Simulation summary

MgCdSe2 [P-4m2]
functional: PET-MAD-S 1.6 (machine-learned potential)
mixing energy relative to CdSe and MgSe in the F-43m structure: 1.741 meV/atom